Y2Ir2Al in Immm, orthorhombic; r²SCAN; ρ: 9.70 g/cc; formation energy with respect to competing phases: -25 meV per atom; cohesive energy per atom: 6.21 eV/atom; density of states at the Fermi level: 0.46 per eV per atom
AlB2-type ZrB2; r2SCAN+rVV10; ρ: 6.09 g/cc; formation energy with respect to competing phases: -283 meV per atom; cohesive energy per atom: 7.25 eV/atom; density of states at the Fermi level: 0.09 per eV per atom [experiment: density 6.09 g/cm³ (hexagonal, from X-rays), cohesive energy 484.15 kcal/mol, or 6.9983 eV per atom (derived from formation enthalpy at 298 K)]
HfSi31 in I-43m, cubic; HSE06; ρ: 2.64 g/cc